near-interface Si dangling-bond defect backed by one N and two C at nitrided SiO2 on 4H-SiC(11-20), 0.6 Å into the 4H-SiC from interface 1, total charge 0, reaction: Si• + H2 → Si-H + H | r2SCAN (remark: one path at one site in one model; the same calculation in HSE06 missed its lab check) | energy of the initial state relative to the neutral dangling bond alone and H2 in the gas 0.15 eV | energy of the final state relative to the neutral dangling bond alone and H2 in the gas 0.70 eV | reaction energy from separated reactants to separated products 0.70 eV
Si DB backed by three O atoms near the Si(110)/SiO2 interface, 4.3 Å into the amorphous SiO2 from interface 2, total charge 0, reaction: Si• + H2 → Si-H + H | RPBE (remark: one path at one site in one model; the reactants have a lower arrangement; the same calculation in HSE06 missed its lab check) | energy of the initial state relative to the neutral dangling bond alone and H2 in the gas 0.65 eV